Calculated properties

* monoclinic ZrO₂, Ga–N defect pair (GaZr–NO), most stable configuration of each charge state: DD-r2SCAN (remark: not checked against measurements) relaxation volume in charge state +2 with the Fermi level at the valence band maximum 1.2 Å³, trace of the relaxation volume tensor for q = +2, EF at the CBM 1.8 Å³, strain derivative of the defect formation energy, dE_f/dε, for biaxial tension in the (001) plane, q = +2, EF at the VBM -75 meV/%, formation energy change per unit tensile strain under [100] uniaxial stress, q = +2, EF at the valence band maximum -37 meV/%
* 4H-SiC in No. 186, Sc–Si defect pair (ScSi–SiC), most stable configuration of each charge state: HSE06 hybrid DFT (remark: not checked against measurements) relaxation volume in charge state +1 with the Fermi level at the valence band maximum 17.6 Å³, trace of the relaxation volume tensor for q = +1, EF at the CBM 18.0 Å³, strain derivative of the defect formation energy, dE_f/dε, for biaxial tension in the (001) plane, q = +1, EF at the VBM -423 meV/%, lowest slope of formation energy vs. tensile strain among defect orientations, uniaxial stress along [100], charge +1, Fermi level at the valence band maximum -287 meV/%, max. dE_f/dε over orientations (uniaxial stress ∥ [100], tensile ε > 0, q = +1, EF = E_VBM) -32 meV/%
* α-quartz SiO₂ in No. 154, Ga–H defect pair (Ga(Si)–Hᵢ), most stable configuration of each charge state: HSE06 hybrid DFT (remark: not checked against measurements) relaxation volume ΔV_rel of the 0 charge state 11.5 Å³, strain derivative of the formation energy in charge state 0 under tensile biaxial strain in the (001) plane -53 meV/%, strain derivative of the defect formation energy for uniaxial stress along [100] (tensile strain positive), charge state 0, minimum over defect orientations -44 meV/%, strain derivative of the defect formation energy for uniaxial stress along [100] (tensile strain positive), charge state 0, maximum over defect orientations -6 meV/%
* cubic GaAs, S–Si defect pair (SAs–SiAs), most stable configuration of each charge state: HSE06 hybrid DFT relaxation volume ΔV_rel of the 0 charge state -3.8 Å³, (dE_f/dε_∥)_min over orientations, (001) biaxial strain, tension positive, q = 0 18 meV/%, upper bound over defect orientations of the formation energy change per unit tensile biaxial strain in the (001) plane, defect charge 0 23 meV/%, strain derivative of the defect formation energy for uniaxial stress along [110] (tensile strain positive), charge state 0, minimum over defect orientations 7 meV/%, strain derivative of the defect formation energy for uniaxial stress along [110] (tensile strain positive), charge state 0, maximum over defect orientations 11 meV/%